First-principles data

IrCuGa4 [I422] by HSE06 (remark: doubtful: it includes the strain energy of another functional's geometry) => E_f -0.29 eV atom⁻¹
K3GeSe3 [C2/m, monoclinic] by r2SCAN => static ε_r 8.3
ZnYSn2 [I4/mmm] by PET-OMat-S (machine-learned potential) (remark: without LO-TO splitting) => highest phonon wavenumber at q = 0 (without LO–TO splitting) 175 cm^-1
AlGa5PN5 [P3m1, trigonal] by rev-vdW-DF2 => density of states within about 0.4 eV of the Fermi energy 0.054 states/eV per atom